Computed values

[PBE] Cs2 S4 Tl1 V1 (space group I-42m, #121): magnetic moment = 0.0 μB per atom
[PBE] Ce1 O3 Sc1 (space group Pnma, #62): largest atomic moment = 0.87 μB, magnetisation = 0.00 T, lead of parallel spins over the best other order = -2 meV per magnetic atom
[r2SCAN] As1 Mn4 Rb1 Se3 (space group Amm2, #38): largest atomic moment = 4.03 μB, magnetisation = 0.00 T, lead of parallel spins over the best other order = -423 meV per magnetic atom
[r2SCAN+rVV10] Cu2 Mn3 O8 (space group C2/m, #12): density = 5.43 g/cm³, energy above competing phases = 17 meV/atom, cohesive energy = 4.85 eV/atom; vs measured: density = 5.23 g/cm³ (monoclinic, single crystal, directly measured density, not X-ray)